PBEsol+SOC run on Cr2Ni3Pt3 in Fmmm finished: DOS near E_F (about ±0.4 eV) = 1.245 states/eV per atom, maximum spin magnetic moment on a single atom = 2.501 μB, magnitude of the largest atomic orbital magnetic moment = 0.079 μB
DFT-r2SCAN run on Ba6GeO8 in #225 finished: electron effective mass = 0.41 m₀
DFT-PBEsol run on LaRhNiP2 in #119 finished: ΔH_f = -1.07 eV/atom
DFT-r2SCAN run on Si4GeC3 in #215, (001) in-plane biaxial strain of +1.6%, no out-of-plane cell relaxation finished: wavenumber of the lowest-lying optical phonon at the Brillouin zone centre (negative if imaginary) = 216.3 cm⁻¹
PET-OMat-S (machine-learned potential) run on Ca2AuGa in Fm-3m finished: atomic volume = 24.3 Å3/atom
DFT-PBEsol run on Ni2PdS4 in #65, pressurized to 12 GPa finished: atomic volume = 13.4 Å3/atom
SCAN run on NaGaGeS4 in #82 finished: theoretical energy gap = 3.22 eV
DFT (LDA) run on Ta2W5 in #166 finished: ΔH_f = -0.10 eV/atom
DFT-PBEsol run on VCr7 in #200 finished: bulk modulus B_0 = 264 GPa
PET-OMat-S (machine-learned potential) run on Ta2WMoC2 in #6 finished: wavenumber of the lowest-lying optical phonon at the Brillouin zone centre (negative if imaginary) = 121.4 cm⁻¹
DFT-HSE06 run on Ta3MoRu4Au4 in #44 (remark: doubtful: the cell and its end members may not have kept one structure) finished: energy relative to the composition-weighted average of TaRuAu and MoRuAu in their I4mm forms = 19.24 meV/atom
r2SCAN+D3(BJ) run on Ga4S4TeSe in #44, fixed Al4S4TeSe cell finished: relative permittivity ε_r (electronic contribution, averaged over directions) = 5.448, n_∞ (orientational average) = 2.334